{"formula": "Ca3IrO6", "sg": "R-3", "xc": "GW (G₀W₀@r²SCAN)", "calculated bandgap [eV]": 2.16}
{"formula": "ordered PtIn0.5Ga1.5", "sg": "Pmc2_1, orthorhombic", "xc": "DFT-r2SCAN", "calculated bandgap [eV]": 0.00}
{"formula": "HfTeS4", "sg": "P2/m, monoclinic", "xc": "DFT-HSE06", "calculated bandgap [eV]": 1.57}
{"formula": "Cs6ZnCl8", "sg": "R-3, rhombohedral", "xc": "DFT-HSE06", "calculated bandgap [eV]": 5.77}
{"formula": "Ce4ThO10", "sg": "I4/m, tetragonal", "xc": "DFT-HSE06", "calculated bandgap [eV]": 3.52}
{"formula": "CsKNa2Se2", "sg": "P4mm, tetragonal", "xc": "DFT-HSE06", "calculated bandgap [eV]": 2.90}
{"formula": "LaAu11Zn", "sg": "C2/m, monoclinic", "xc": "DFT-r2SCAN", "calculated bandgap [eV]": 0.00}
{"formula": "Cu6AmO8Cl", "sg": "Fm-3m, cubic", "xc": "DFT-HSE06", "calculated bandgap [eV]": 0.30}
{"formula": "Co8RhSe8", "sg": "Fm-3m, cubic", "xc": "DFT-HSE06", "calculated bandgap [eV]": 0.00}
{"formula": "La2N", "sg": "P-3m1", "xc": "DFT-HSE06", "calculated bandgap [eV]": 0.00}
{"formula": "monoclinic GaTe", "sg": "C2/m, monoclinic", "xc": "GW (G₀W₀@r²SCAN)", "calculated bandgap [eV]": 1.94, "lab value": "band gap = 1.66 eV (layered, 300 K)"}
{"formula": "Pd3PtBi2", "sg": "Immm, orthorhombic", "xc": "DFT-HSE06", "calculated bandgap [eV]": 0.00}
{"formula": "KCa3SbO6", "sg": "R-3c, rhombohedral", "xc": "DFT-HSE06", "calculated bandgap [eV]": 4.80}
{"formula": "K2CdPo2", "sg": "Ibam", "xc": "r²SCAN+rVV10", "calculated bandgap [eV]": 1.56}
{"formula": "Sc3CSe2", "sg": "Immm, orthorhombic", "xc": "DFT-r2SCAN", "calculated bandgap [eV]": 0.00}
{"formula": "Mo2Ni3Si", "sg": "P63/mmc", "xc": "DFT-r2SCAN", "calculated bandgap [eV]": 0.00}
{"formula": "Ca3Fe2Re2O12", "sg": "P1, triclinic", "xc": "r²SCAN+U", "calculated bandgap [eV]": 0.65}
{"formula": "Na4RuH6", "sg": "R-3c, rhombohedral", "xc": "DFT-HSE06", "calculated bandgap [eV]": 3.42}
{"formula": "KBaBiO4", "sg": "I4mm, tetragonal", "xc": "DFT-HSE06", "calculated bandgap [eV]": 2.43}
{"formula": "C6H8Cl2CuN2", "sg": "C2/m, monoclinic", "xc": "DFT-HSE06", "calculated bandgap [eV]": 3.30}
{"formula": "ThGeS4", "sg": "I41/amd", "xc": "DFT-HSE06", "calculated bandgap [eV]": 1.88}
{"formula": "chalcopyrite BeGeP2", "xc": "GW (G₀W₀@r²SCAN)", "calculated bandgap [eV]": 1.81}
{"formula": "C16H6AuCuF10N2", "sg": "P1, triclinic", "xc": "DFT-HSE06", "calculated bandgap [eV]": 3.73}
{"formula": "CaGa", "sg": "Pnma, orthorhombic", "xc": "DFT-r2SCAN", "calculated bandgap [eV]": 0.00}
{"formula": "SrRu2O8", "sg": "R-3, rhombohedral", "xc": "DFT-HSE06", "calculated bandgap [eV]": 1.38}
{"formula": "Tutton salt Rb2Mn(SO4)2·6H2O", "xc": "DFT-HSE06", "calculated bandgap [eV]": 5.30}
{"formula": "Sr7CaMn4Fe4O24", "sg": "R3m, rhombohedral", "xc": "DFT-HSE06", "calculated bandgap [eV]": 0.00}
{"formula": "RbB3H8", "sg": "Cmcm, orthorhombic", "xc": "DFT-HSE06", "calculated bandgap [eV]": 7.12}
{"formula": "Cd2PdBr8", "sg": "C2/m, monoclinic", "xc": "DFT-HSE06", "calculated bandgap [eV]": 1.63}
{"formula": "MgZnSi2P4", "sg": "I-4", "xc": "DFT-HSE06", "calculated bandgap [eV]": 2.01}
{"formula": "Ag3CrO6", "sg": "Cmc2_1, orthorhombic", "xc": "DFT-HSE06", "calculated bandgap [eV]": 0.00}
{"formula": "MnGeO", "sg": "Cm", "xc": "DFT-HSE06", "calculated bandgap [eV]": 0.00}